Computed values

Calculations on a Zn atom (bonded to 4 O; 3.75 Å from the defect) at interstitial H (charge -1; as a hydroxyl; nearest metals Ga at 2.6 Å, Ga at 2.7 Å, Zn at 2.8 Å, In at 2.9 Å and In at 3.0 Å) in amorphous InGaZnO4 of low density (5.53 g/cm³) with HSE06 on r2SCAN geometries (remark: such values missed their lab check; a learned potential made the glass; metals trap two of the electrons, and in HSE06 such forms are almost never as stable as charge +1; includes a lasting rearrangement of the glass) yield a quadrupole coupling C_Q of ⁶⁷Zn of 45.5 MHz.